First-principles data

crystal, symmetry, theory, result
NaLaZnTe3, Cmcm, r²SCAN+rVV10, Zn–Te nearest-neighbor distance 2.64 angstrom; La–Te nearest-neighbor distance 3.19 angstrom; Na–Te nearest-neighbor distance 3.32 angstrom
BaCaAu2P2, P-3m1, r²SCAN, Au–P nearest-neighbor distance 2.51 angstrom; Ca–Au nearest-neighbor distance 3.13 angstrom; Ba–P nearest-neighbor distance 3.39 angstrom
Ta3VW6, P2_1/m, r²SCAN, V–W nearest-neighbor distance 2.69 angstrom; nearest-neighbour W–W distance 2.71 angstrom; Ta–W nearest-neighbor distance 2.73 angstrom
IrPt5, C2/m, r²SCAN, Ir–Pt nearest-neighbor distance 2.73 angstrom; nearest-neighbour Pt–Pt distance 2.75 angstrom